We ran r2SCAN+rVV10 on the reaction Ru(EtCp)2 → C14H17Ru* + H* (by C-H scission; Ru(EtCp)2 = bis(ethylcyclopentadienyl)ruthenium) at a full inhibitor layer of 3-hexyne (bound by hexyne → C6H9* + ½ H2; 3.4 per nm²), less one molecule per cell, on bare Co(0001) slab (1.47 nm² cell) and found that its Bader charge of the reacting Co atom at the transition state is 0.10 e, its Bader charge of the reacting C atom at the transition state is -0.28 e and its Bader charge of the reacting H atom at the transition state is -0.08 e.